## LiBO2 (P41212)
G0W0@r2SCAN results
minimum vertical band gap from one-shot GW with spin-orbit coupling: 11.20 eV
calculated ΔEg (direct minus fundamental, SOC-corrected G0W0): 0.00 eV

## CoGaVO4 (Imma)
r2SCAN+U results
ρ_calc: 5.46 g/cm^3
energy relative to the most stable decomposition products: 13 meV atom⁻¹

## GdIBr (R3m, No. 160)
r²SCAN results
cell volume per atom: 35.0 A^3/atom

## FeGa (Pm-3m)
GGA-PBEsol results
E_f: -0.11 eV atom⁻¹

## Ge₂Se₅ (C2/c, No. 15)
r2SCAN+rVV10 results
E_f: -0.22 eV atom⁻¹

## Pb₅NiHo (P2/m, No. 10)
r²SCAN results
cell volume per atom: 27.5 A^3/atom

## NiSe₄ (P2₁, No. 4)
r2SCAN+rVV10 results
net magnetization: 0.00 μ_B/atom

## BaSnRuO5 (Pbam)
HSE results
maximum local moment m_max: 1.15 μB
magnetization: 0.00 T
energy of the lowest non-ferromagnetic order relative to the ferromagnetic state: -53 meV per magnetic atom